Calculated properties

Q: What does LDA on r2SCAN+rVV10 geometries give for a free-standing ZrO$_{2}$ slab (parent phase: polar orthorhombic Pca21, orientation: (100), cation layers: 6) (polar axis c, 1×2 cell, bare, doped with 1 Ge for Zr per 51 Å² cell, dopants in the outermost cation layer) (remark: the same calculation in r2SCAN+rVV10 missed its lab check; includes the doped film's leaving its phase with the dopants in the middle)?
A: The segregation energy from the film's middle (negative if favorable) is -0.044 eV per Ge.

Task: estimate the PBEsol on r2SCAN+rVV10 geometries result for a free-standing Hf$_{0.5}$Zr$_{0.5}$O$_{2}$ slab (parent phase: polar orthorhombic Pca21, orientation: (100), cation layers: 6) (polar axis c, Hf and Zr in alternate planes, 1×2 cell, bare, doped with 1 Ge for Hf per 51 Å² cell, dopants in the second cation layer at the face with the lower vacuum level before doping) (remark: the same calculation in r2SCAN+rVV10 missed its lab check; includes the doped film's leaving its phase with the dopants in the middle).
Answer: segregation energy from the film's middle (negative if favorable) -0.030 eV per Ge